ZrPt6Al (P4/mmm) / MACE-MPA-0 (machine-learned potential) / energy of formation: -0.88 eV/atom
ScZr3Co8 (R3m) / HSE06 (remark: doubtful: it includes the strain energy of another functional's geometry) / energy of formation: 0.24 eV/atom